Computed values

## 4H-SiC (P63mc), As on Si's site next to Cl on C's site, 4H polytype, charge -1, spin 1/2, on the hexagonal site of C and the hexagonal site of Si, about C1 symmetry, nucleus: Si with 4 C at 1.88 to 1.89 Å, 2.67 Å from the atom with the most spin
hybrid DFT (HSE06) results
remark: the isotropic part lacks core polarization
²⁹Si A-tensor principal component of least magnitude: -25.8 MHz
intermediate-magnitude principal value of the ²⁹Si hyperfine tensor: -26.1 MHz
²⁹Si A-tensor eigenvalue of greatest magnitude: -30.1 MHz

## elemental silicon-I, Te–vacancy defect pair (Te_Si–Va_Si), charge 0, spin 1, about C3v symmetry, nucleus: Si with 3 Si at 2.35 to 2.37 Å, with the most spin, mean of 3 alike
hybrid DFT (HSE06) results
remark: the ground state is unsure; the isotropic part lacks core polarization
²⁹Si A-tensor principal component of least magnitude: -184 MHz
intermediate-magnitude principal value of the ²⁹Si hyperfine tensor: -185 MHz
²⁹Si A-tensor eigenvalue of greatest magnitude: -240 MHz

## beta-trisilicon tetranitride, Ge–Mg defect pair (Ge_Si–Mg_Si), charge -1, spin 1/2, about Cs symmetry, nucleus: Si with 4 N at 1.72 to 1.74 Å, 3.41 Å from the atom with the most spin, mean of 2 alike
hybrid DFT (HSE06) results
remark: the isotropic part lacks core polarization
²⁹Si A-tensor principal component of least magnitude: 2.80 MHz
intermediate-magnitude principal value of the ²⁹Si hyperfine tensor: 4.06 MHz
²⁹Si A-tensor eigenvalue of greatest magnitude: 4.13 MHz

## α-quartz silicon(IV) oxide, Al–Na defect pair (Al_Si–Na_i), charge +1, spin 1/2, about C1 symmetry, nucleus: Si with 4 O at 1.59 to 1.68 Å, 1.68 Å from the atom with the most spin
hybrid DFT (HSE06) results
remark: HSE06, which gave the structure, may spread the hole too far; the isotropic part lacks core polarization
²⁹Si A-tensor principal component of least magnitude: 23.1 MHz
intermediate-magnitude principal value of the ²⁹Si hyperfine tensor: 24.7 MHz
²⁹Si A-tensor eigenvalue of greatest magnitude: 25.4 MHz